PBEsol gives HfZr2TiO8 (Cmm2) (-3% biaxial strain in the (001) plane) a mh* (harmonic average over directions) of 1.917 m0, a strain energy per atom of 26.05 meV atom⁻¹ and a half-trace of the in-plane stress tensor (compression negative) of -11.60 GPa.
r2SCAN gives Sc2AsPO8 (I-4m2) (+2% uniaxial strain along [100]) a mh* (harmonic average over directions) of 3.147 m0.